Crystal & Space group & Case & Functional & Remark & Result \\
\hline
Ba$_{2}$NiTe$_{4}$O$_{10}$Cl$_{2}$ & P-1, no. 2 & - & PBEsol & - & largest on-site spin moment 1.497 μB \\
SrCaAuN & P2$_{1}$/m, no. 11 & - & LDA & - & calculated occupied-unoccupied gap 0.000 eV \\
PtCu$_{3}$Zn(100) slab & C2/m, no. 12 & 8.2 Å film & r2SCAN & - & calculated band gap 0.0 eV \\
VMnFeCo & F-43m & - & PBEsol+DMFT & - & largest screened d-shell local moment in the paramagnetic phase 2.090 μB; largest unscreened (instantaneous) d-shell local moment 2.782 μB \\
skippenite (Bi2Se2Te) & R-3m & As substituting for Bi, 1 in 14 & BEEF-vdW & doubtful: it includes the strain energy of another functional's geometry & substitutional energy 0.8 eV \\
MoWO$_{3}$ & R3c, no. 161 & - & r2SCAN & - & DOS near E$_{F}$ (about ±0.4 eV) 0.130 states/eV per atom; mixing energy relative to Mo$_{2}$O$_{3}$ and W$_{2}$O$_{3}$ in the R-3c structure -10.81 meV atom⁻¹ \\
V$_{6}$WO$_{12}$ & R-3, no. 148 & neutral W on the vanadium site, 38-atom cell & HISS & - & total spin magnetic moment of the cell 23 μB; largest on-site spin moment 1.683 μB \\
Hf$_{5}$C$_{4}$N & C2/m, no. 12 & neutral N on the C site (site 2 of 2), 30-atom cell, from the pure elements & HSE06 & doubtful: it includes the strain energy of another functional's geometry & formation energy E$_{f}$ -1.7 eV \\